formula & system & functional & d(N-Ga) of the new bond, product [Å] & d(H-Ga) of the new bond, product [Å] \\
\hline
GaN(0001)-(2×2)-Ga_ad, clean surface & reaction N2H4(g) → N2H3* + H* (dissociative adsorption; N2H3 goes to the Ga rest atom and H to the Ga adatom) at an adatom and the nearest rest atom (bare Ga and bare Ga), 1.05 nm² cell & r2SCAN+rVV10 & 1.87 & 1.83 \\